Ga3AsN2 in No. 36
functional: hybrid DFT (HSE06)
atomic volume: 14 Å3/atom

Co3V2 in No. 139, external pressure of 8 GPa
functional: r²SCAN+rVV10
atomic volume: 11 Å3/atom

L21 AlFeCo2, uniaxially strained by -0.75% along [111]
functional: DFT (r2SCAN)
atomic volume: 11 Å3/atom

InRb2SbI6 in No. 146, external pressure of 1 GPa
functional: MACE-MPA-0+D3(BJ) (machine-learned potential)
remark: doubtful
atomic volume: 42 Å3/atom